Computed values

- lattice diffusion of Ti in Mo: RPBE (remark: the same calculation in r2SCAN missed its lab check) migration energy of the substitutional titanium–molybdenum vacancy complex 1.32 eV